Simulation summary

PBEsol gives WC [P-6m2] (structure type WC, equal biaxial tensile strain parallel to (10-10), stress-free along the normal) (remark: past the first instability in r2SCAN) an average in-plane true stress at 12% biaxial strain of 66.2 GPa, an average in-plane true stress at 14% biaxial strain of 69.6 GPa, an average in-plane true stress at 16% biaxial strain of 70.6 GPa, an average in-plane true stress at 17% biaxial strain of 70.5 GPa and an average in-plane true stress at 18% biaxial strain of 67.9 GPa.
HSE06 predicts that oxygen-vacancy–hydrogen complex near the interface of an amorphous HfO<sub>2</sub> film on amorphous SiO<sub>2</sub> (within non-crystalline SiO<sub>2</sub>, 0.8 Å from interface no. 1) (remark: one site in one model) has a net spin magnetic moment in charge state -1 of 0.00 Bohr magnetons, a nearest-neighbor distance of the H atom, to Si, charge state -1 of 1.456 Å and an IAO partial charge on H (charge state -1) of -0.15 e.
r²SCAN+rVV10//rev-vdW-DF2 gives iodine-assisted abstraction BH<sub>3</sub>* + I* → BH<sub>2</sub>* + HI* on Mo(110) precovered with 6.2 I per nm² (simulation cell of 1.12 nm² in the surface plane) (remark: the same calculation in rev-vdW-DF2 missed its lab check on clean surfaces' barriers; the barrier may be too high, as the path starts above the reactants' lowest state) an E<sub>a</sub> relative to separately adsorbed reactants of 2.20 eV and a reverse activation barrier from the separately adsorbed products of 0.32 eV.
r2SCAN predicts that a Zn atom (bonded to 4 O; 3.64 Å from the defect) at an O vacancy holding two H (charge 0; as two H on metals; the missing O was bonded to 2 In, 1 Ga and 1 Zn; nearest metals Zn at 2.1 Å, Ga at 2.1 Å, In at 2.2 Å, In at 2.3 Å and In at 3.4 Å) in a-InGaZnO (In:Ga:Zn = 5:1:3) (remark: such values missed their lab check; a learned potential made the glass) has a ⁶⁷Zn quadrupole coupling constant (C_Q) of -17.0 MHz and an electric field gradient asymmetry parameter of 0.55.
ωB97M-V/SMD//B3LYP-D4 predicts that Zn-Te bond breaking by H<sub>3</sub>PO<sub>4</sub>(aq) in ZnTe modeled as a Zn(OH)(H<sub>2</sub>O)<sub>2</sub>-TeH cluster (3 additional explicit water molecules, 1 M etchant, pathway in which the metal first binds the incoming group) (remark: this method missed its lab check; the metal has fewer neighbors than in many solids, so may react far more easily than its film; the metal may hold too few waters; ωB97M-V's barriers on metals are below measured ones) has a free energy of activation ΔG<sub>act</sub> (25 °C, max. rise from reactants or any prior minimum) of 44.8 kJ/mol and a lg(k/s⁻¹) per bond from Eyring theory at 25 °C and c(etchant) = 1 mol/L of 4.9.
r²SCAN+rVV10 predicts that the reaction GaCl3(g) + NH2* → NH(GaCl2)* + HCl(g) (exchange with a surface group; the two bonds swap partners) at a surface Ga atom on otherwise uncovered (10-10) surface of GaN (with an H-terminated N neighbour, 1.32 nm² supercell) (remark: the saddle covers only part of the step) has a zero-point vibrational energy (ZPVE) correction to the barrier height, measured from the adsorbed state of -0.04 eV and a ZPE(TS) − ZPE(separated reactants) of 0.05 eV.
rev-vdW-DF2 gives the H-elimination step cyclo[CCH<sub>2</sub>CH<sub>2</sub>CHCCH<sub>2</sub>CHCH]* → cyclo[CCH<sub>2</sub>CHCHCCH<sub>2</sub>CHCH]* + H* on an Rh(100) slab a TS C···H distance (bond cleavage) of 1.39 Å, an imaginary frequency of the transition state (magnitude, rigid slab) of 500 1/cm, a Q<sub>ads</sub>^TS (Bader, net) of -0.41 e and a zero-point energy contribution to the forward activation barrier of -0.15 eV.
r²SCAN+rVV10 gives the ligand transfer F* + Ga(NMe2)3 → NMe2* + GaF(NMe2)2, which hands NMe2 to a top Al atom (originally bonded to 5 F) on α-AlF<sub>3</sub>(01-12), 5c site (lateral cell area of 1.92 nm²) (remark: not checked against measurements) an adsorption energy before reaction (negative if bound) of -3.50 eV, a reaction energy from the separated reactants to the adsorbed products, before desorption of -2.68 eV and a ΔE (separated reactants → separated products, most stable surface structure found) of 0.49 eV.
ωB97M-V/C-PCM//B3LYP-D4 predicts that the rupture of the Si–N linkage upon HF<sub>2</sub>⁻ attack on SiF<sub>3</sub>–N(SiH<sub>3</sub>)<sub>2</sub> (a molecular model of silicon nitride) in aqueous media (2 added explicit waters, c(etchant) = 1 mol/L, along the associative path) (remark: this method missed its lab check) has a reactant-complex free energy at 25 °C, referenced to the free reactants of 27.3 kJ/mol, a ΔG<sub>TS1</sub> referenced to the separate reactants (Si–F bond making and H transfer, T = 25 °C) of 27.7 kJ/mol, a Gibbs free energy at 25 °C of adduct intermediate Int1 referenced to the infinitely separated reactants of -23.3 kJ/mol, a free energy of the Si–F bond-forming/H-transfer transition state TS2 at 25 °C relative to the reactants at infinite separation of 6.0 kJ/mol, a second-intermediate free energy referenced to the free reactants (adduct, 25 °C) of 10.1 kJ/mol and a Gibbs free energy of TS3 (2 H transfers) relative to the separated reactants at 25 °C of 30.5 kJ/mol.
r2SCAN gives an O atom (bonded to 1 In, 1 Ga and 1 Zn; 2.85 Å from the defect) at an O vacancy holding two H (charge +2; as one H on metal and a hydroxyl; the missing O was bonded to 2 In and 1 Ga; nearest metals Ga at 1.8 Å, In at 2.1 Å, In at 2.5 Å, Ga at 2.9 Å and Zn at 3.1 Å) in a-InGaZnO (In:Ga:Zn = 2:3:1) (remark: such values missed their lab check; a learned potential made the glass) a ¹⁷O quadrupole coupling constant (C_Q) of 6.01 MHz and an electric field gradient asymmetry parameter of 0.58.
HISS gives the V_O + 2H defect close to the orthorhombic Hf<sub>0.5</sub>Zr<sub>0.5</sub>O<sub>2</sub>(100)/amorphous Al<sub>2</sub>O<sub>3</sub> interface (within non-crystalline Al<sub>2</sub>O<sub>3</sub>, 0.7 Å from interface no. 1) (remark: one site in one model; a lower structure may be missing; the passivant doesn't stay bonded at the defect; not checked against measurements) a binding energy (positive if bound) relative to 2 free H atoms (Fermi level at the VBM of orthorhombic Hf0.5Zr0.5O2) of 11.04 eV.
HISS gives an O vacancy with added N near the interface of amorphous Al<sub>2</sub>O<sub>3</sub> on monolayer MoS<sub>2</sub> (within non-crystalline Al<sub>2</sub>O<sub>3</sub>, 1.5 Å from interface no. 1) (remark: one site in one model; includes a wider rearrangement of the stack; a lower structure may be missing; the defect moves or rebonds away from this site; its depth differs with its charge; not checked against measurements) an E<sub>b</sub>(N) at constant q = +2 (vs. free N atom, E<sub>b</sub> > 0 means bound) of 1.01 eV and a binding energy (positive if bound) relative to a free N atom, Fermi level at the VBM of monolayer MoS<sub>2</sub> of 1.01 eV.